DFT results

InHf4 (Immm, No. 71) by GGA-PBEsol -> density of electronic states g(E) within roughly 0.4 eV on either side of the Fermi level 1.037 states/eV per atom
NbSe2H (R3m, No. 160) by HSE06+D3(BJ) -> enthalpy of formation -0.90 eV atom⁻¹
ZnFrAs (P-6m2, No. 187) by HSE06 -> mean atomic volume 32.2 Å³/atom
chromium thiochloride, sheet, two layers, turned 180°, Cl over Cl by LDA (remark: doubtful) -> ionization potential (IP) 6.33 eV
Al2SeSBrCl (Pm), 1 + 1 superlattice by GW (G₀W₀@HSE06) -> median optical excitation energy 9.697 eV
NiPtIr2 (I-4m2, No. 119) by HSE06 -> enthalpy of formation 0.06 eV atom⁻¹
Cs2Cd2SbBi (P4mm, No. 99) by HSE06 -> calculated band gap 0.00 eV
TiZrHf2N2 (P2/m, No. 10), 2 + 2 superlattice by SG4 -> density of electronic states g(E) within roughly 0.4 eV on either side of the Fermi level 0.758 states/eV per atom